With LDA on r²SCAN+rVV10 geometries, we obtain for a free-standing (101) slab of tetragonal (P42/nmc) HfO2 with 6 cation layers (indexed on a 3.6 × 3.6 × 5.2 Å cell, bare, doped with 1 Ba for Hf and 1 O vacancy per 45 Å² cell, dopants in the second cation layer) (remark: the same calculation in r2SCAN+rVV10 missed its lab check; the doped film is only metastable; includes the doped film's leaving its phase with the dopants in the middle) a segregation energy from the film's middle (negative if favorable) of -0.248 eV per Ba.